First-principles data

Within vdW-DF2, HfPbS3 (R-3) is found to have a calculated E_gap of 1.26 eV.